1. CH3NH2 adsorbed on η2-CuAl(001) terminated by Al and Cu (axes b < c < a): rev-vdW-DF2 shortest adsorbate-to-substrate N–Al bond distance 2.06 Å, C–H bond distance in the adsorbate 1.10 Å, C–N bond distance in the adsorbate 1.49 Å, N–H bond distance in the adsorbate 1.03 Å